First-principles data

KNaMnF5 in C2/m by r²SCAN => largest single-site spin moment (m_max) 3.760 μ_B
PdCrO3 in C2/c by r²SCAN => largest single-site spin moment (m_max) 2.870 μ_B